| formula | case | method | remark | dissociation energy at 0 K [eV] |
|---|---|---|---|---|
| SeCl(NCO)⁻(g) → Se(NCO)⁻(g) + Cl(g) | - | ωB97M-V//ωB97X-D3(BJ) | not checked against measurements | 2.22 |
| the gas-phase dissociation MoOCl(NEt2)⁺ → MoOCl⁺ + NEt2 | - | ωB97M-V//ωB97X-D3(BJ) | not checked against measurements | 4.24 |
| gas-phase dissociation HfCl3(dmp)⁺ → HfCl2(dmp) + Cl⁺ | dmp: 3-dimethylaminopropyl | ωB97M-V//ωB97X-D3(BJ) | not checked against measurements | 10.36 |
| gas-phase fragmentation reaction [AlCl(NH2)2]⁺ → [NH2]⁺ + AlCl(NH2) | - | ωB97M-V//ωB97X-D3(BJ) | not checked against measurements | 6.32 |